Calculated properties

* monoclinic ZrO2 (P21/c), Al on Zr's site next to La on Zr's site, charge -1, spin 1/2, about C1 symmetry, nucleus: Zr with 7 O at 2.02 to 2.34 Å, 3.62 Å from the atom with the most spin: PBEsol on HSE06 geometries (remark: this charge is never the stable one; the isotropic part lacks core polarization) axial hyperfine parameter b of ⁹¹Zr (defined by A∥ = a + 2b) -0.94 MHz
* ordered Hf₀.₅Zr₀.₅O₂ (Pc), Al_Hf-La_Hf pair, polar orthorhombic phase, Hf and Zr in alternate (001) planes, charge -1, spin 1/2, about C1 symmetry, nucleus: Zr with 7 O at 2.02 to 2.28 Å, 2.28 Å from the atom with the most spin: r2SCAN on HSE06 geometries (remark: this charge is never the stable one; the isotropic part lacks core polarization; in a test radical the isotropic part was over 25% off the all-electron value) axial hyperfine parameter b of ⁹¹Zr (defined by A∥ = a + 2b) 0.37 MHz